First-principles data

With r2SCAN ΔSCF, we obtain for a Ga atom (neighbours O at 1.82, 1.83, 1.86 and 1.88 Å; nearest metal Ga at 2.78 Å) in amorphous indium gallium oxide with an atomic In:Ga ratio of 1:1 (defect-free, quenched sample 7) (remark: not checked against measurements; a learned potential made the glass) a core-level Ga 2p binding-energy shift (relative to its element's mean in the defect-free film) of -0.03 eV.
With r2SCAN ΔSCF, we obtain for a Ga atom (neighbours O at 1.82, 1.83 and 1.88 Å; H at 1.61 Å; nearest metal Zn at 2.91 Å; 1.61 Å from the defect) at an O vacancy holding two H (charge 0; as two H on metals; the missing O was bonded to 1 Ga and 3 Zn; nearest metals Ga at 1.6 Å, Zn at 2.1 Å, Zn at 2.2 Å, Zn at 2.7 Å and Zn at 3.4 Å) in amorphous In-Ga-Zn oxide (In:Ga:Zn = 1:3:6) (remark: not checked against measurements; a learned potential made the glass) a core-level Ga 2p binding-energy shift (relative to its element's mean in the defect-free film) of 0.09 eV.
Calculations on a Ga atom (with a share of the trapped electrons; neighbours O at 1.85, 1.85 and 1.99 Å; nearest metal Ga at 2.41 Å; 1.76 Å from the defect) at an O vacancy with one H 2.2 Å away (charge -1; as H on metal; the missing O was bonded to 1 In and 2 Ga; the metals nearest to the vacant site are Ga at 1.0 Å, Ga at 1.8 Å, In at 2.7 Å, In at 3.0 Å and Zn at 3.4 Å) in non-crystalline In–Ga–Zn oxide with [In]:[Ga]:[Zn] = 2:1:1 with HSE06 ΔSCF on r2SCAN geometries (remark: not checked against measurements; a learned potential made the glass; metals trap two of the electrons, and in HSE06 such forms are almost never as stable as charge +1; without the cell's charged background, about 0.2 eV higher per unit of positive charge) yield a core-level Ga 2p binding-energy shift (relative to its element's mean in the defect-free film) of -0.59 eV.
Calculations on a Ga atom (bonded to 1 N at 1.78 Å and 2 O at 1.78 to 1.79 Å; bonded to the added N; 0.8 Å into the amorphous InGaZnO4 from the interface) at an O vacancy with 2 N in place of 2 O beside it (charge 0; 0.6 Å into the amorphous InGaZnO4 from the interface) in a stack of amorphous Al2O3 on amorphous InGaZnO4 with HSE06 ΔSCF (remark: atoms' shifts narrowly missed their lab check; one small model of the interface; includes a wider rearrangement of the stack) yield a core-level Ga 2p binding-energy shift (relative to the mean line inside the amorphous InGaZnO4 without the defect) of 0.14 eV.
Calculations on a defect pair of a substitutional O impurity at the P site and a substitutional O impurity at the P site (O_P–O_P) in zinc-blende GaP (charge -2, atom: Ga with 2 O at 1.97 to 1.99 Å and 2 P at 2.40 to 2.43 Å, 2.0 Å from the defect) with HSE06 ΔSCF on r2SCAN geometries (remark: such values missed their lab check, which had only other elements; one k-point can split like atoms by about 0.3 eV; it probably gave Ga-O's shift in GaAs the wrong sign) yield a core-level Ga 2p binding-energy shift (relative to the perfect crystal) of -0.34 eV.
With PBEsol ΔSCF on HSE06 geometries, we obtain for a Ga atom (bonded to 4 O at 1.79 to 1.94 Å; 2.4 Å from the defect's centre; 1.1 Å into the amorphous In3GaZn2O8 from the interface) at an O vacancy (charge +2; 0.5 Å into the amorphous In3GaZn2O8 from the interface) in a stack of amorphous HfO2 film on amorphous In3GaZn2O8 (remark: atoms' shifts narrowly missed their lab check; one small model of the interface; includes a wider rearrangement of the stack) a core-level Ga 2p binding-energy shift (relative to the mean line inside the amorphous In3GaZn2O8 without the defect) of 0.44 eV, an initial-state part of the Ga 2p shift (relative to the mean line inside the amorphous In3GaZn2O8 without the defect) of 0.52 eV and a final-state (screening) part of the Ga 2p shift (relative to the mean line inside the amorphous In3GaZn2O8 without the defect) of -0.08 eV.
With LAK ΔSCF on r2SCAN geometries, we obtain for the nearest metal to an H on metal at an O vacancy holding one H (charge +1) in non-crystalline In–Ga–Zn oxide with [In]:[Ga]:[Zn] = 10:1:1 (remark: not checked against measurements; a learned potential made the glass; without the cell's charged background, about 0.2 eV higher per unit of positive charge; some sites aren't minima in HSE06) a core-level Ga 2p binding-energy shift (relative to its element's mean in the defect-free film, mean over 6 sites where that is Ga) of 0.19 eV, a core-level Ga 2p binding-energy shift (relative to its element's mean in the defect-free film, lowest of 6 sites where that is Ga) of -0.06 eV and a core-level Ga 2p binding-energy shift (relative to its element's mean in the defect-free film, highest of 6 sites where that is Ga) of 0.71 eV.
With r2SCAN ΔSCF, we obtain for a Ga atom (neighbours O at 1.89, 1.91, 1.91, 1.96 and 2.05 Å; nearest metal Ga at 2.86 Å; 2.16 Å from the defect) at an O vacancy (charge +2; the missing O was bonded to 4 Ga; nearest metals Ga at 2.1 Å, Ga at 2.2 Å, Ga at 2.3 Å, Ga at 2.5 Å and Ga at 3.4 Å) in amorphous Ga2O3 (remark: not checked against measurements; a learned potential made the glass; without the cell's charged background, about 0.2 eV higher per unit of positive charge) a core-level Ga 2p binding-energy shift (relative to its element's mean in the defect-free film) of 0.56 eV.
With PBEsol ΔSCF on r2SCAN geometries, we obtain for Ga on In's site next to Ti on In's site in bixbyite In2O3 (space group Ia-3) (charge +1, on the In site with 6 O at 2.13 to 2.23 Å, atom: Ga with 5 O at 1.97 to 2.06 Å, part of the defect) (remark: such values missed their lab check, which had only other elements) a core-level Ga 2p binding-energy shift (relative to Ga on In's site at charge 0) of 0.51 eV.
Calculations on As on N's site next to interstitial Li in wurtzite GaN (space group P63mc) (charge +1, atom: Ga with 3 N at 1.89 to 1.99 Å, 1 As at 2.28 Å and 1 Li at 2.36 Å, 2.3 Å from the defect) with PBEsol ΔSCF on r2SCAN geometries (remark: such values missed their lab check, which had only other elements) yield a core-level Ga 2p binding-energy shift (relative to the perfect crystal) of 0.50 eV.
Calculations on a Ga atom (with a share of the trapped electrons; neighbours O at 1.85, 1.91 and 1.92 Å; nearest metal Ga at 2.42 Å; 1.53 Å from the defect) at an O vacancy (charge 0; the missing O was bonded to 3 Ga; nearest metals Ga at 1.5 Å, Ga at 1.6 Å, Ga at 2.3 Å, In at 3.5 Å and Ga at 3.7 Å) in amorphous indium gallium oxide with an atomic In:Ga ratio of 1:5 with HSE06 ΔSCF on r2SCAN geometries (remark: not checked against measurements; a learned potential made the glass) yield a core-level Ga 2p binding-energy shift (relative to its element's mean in the defect-free film) of -0.17 eV.
With HSE06 ΔSCF, we obtain for a Ga atom (bonded to 4 N at 1.83 to 1.94 Å; 1.8 Å from the defect's centre; 1.6 Å into the GaN from the interface at the N face (000-1) of GaN) at an N dangling bond (backed by three Ga) (charge -1; 1.0 Å into the GaN from the interface at the N face (000-1) of GaN) in a stack of GaN capped with SiO2 on its polar surfaces (remark: atoms' shifts narrowly missed their lab check; one small model of the interface) a core-level Ga 2p binding-energy shift (relative to the mean line inside the GaN without the defect) of -1.19 eV.
Calculations on a Ga atom (bonded to 4 O at 1.81 to 2.19 Å; 3.0 Å from the defect's centre; 4.3 Å into the β-Ga2O3 from the interface) at an O vacancy (charge +2; 3.1 Å into the β-Ga2O3 from the interface) in a stack of non-crystalline Al2O3 on the (-201) plane of beta-phase Ga2O3 with r2SCAN ΔSCF on HSE06 geometries (remark: atoms' shifts narrowly missed their lab check; one small model of the interface; the glass has partly ordered) yield a core-level Ga 2p binding-energy shift (relative to the same atom without the defect) of 1.14 eV.
With LAK ΔSCF on r2SCAN geometries, we obtain for a Ga atom (with a share of the trapped electrons; neighbours O at 1.87, 1.89 and 1.97 Å; nearest metal Ga at 2.43 Å; 3.09 Å from the defect) at interstitial H (charge -1; as a hydroxyl; nearest metals Ga at 2.5 Å, Ga at 2.5 Å, Ga at 2.6 Å, Ga at 3.0 Å and Ga at 3.1 Å) in amorphous gallium zinc oxide with an atomic Ga:Zn ratio of 2:1 (remark: not checked against measurements; a learned potential made the glass; metals trap two of the electrons; includes a lasting rearrangement of the glass; without the cell's charged background, about 0.2 eV higher per unit of positive charge) a core-level Ga 2p binding-energy shift (relative to its element's mean in the defect-free film) of -0.38 eV.
With LAK ΔSCF on r2SCAN geometries, we obtain for a metal with a share of the trapped electrons at an O vacancy holding one H (charge -1; with two electrons trapped on metals) in non-crystalline In–Ga–Zn oxide with [In]:[Ga]:[Zn] = 1:1:4 (remark: not checked against measurements; a learned potential made the glass; without the cell's charged background, about 0.2 eV higher per unit of positive charge; some sites may ionize in a larger cell; some sites include a lasting rearrangement of the glass; most sites are probably less stable than at charge +1) a core-level Ga 2p binding-energy shift (relative to its element's mean in the defect-free film, mean over 7 sites where that is Ga) of -0.54 eV, a core-level Ga 2p binding-energy shift (relative to its element's mean in the defect-free film, lowest of 7 sites where that is Ga) of -1.32 eV and a core-level Ga 2p binding-energy shift (relative to its element's mean in the defect-free film, highest of 7 sites where that is Ga) of 0.08 eV.
With HSE06 ΔSCF on r2SCAN geometries, we obtain for a substitutional Sc impurity at the Ga site (Sc_Ga) in zinc-blende GaSb (space group F-43m) (charge 0, atom: Ga with 4 Sb at 2.64 to 2.66 Å, 4.4 Å from the defect) (remark: such values missed their lab check, which had only other elements; one k-point can split like atoms by about 0.3 eV) a core-level Ga 2p binding-energy shift (relative to the perfect crystal) of 0.01 eV.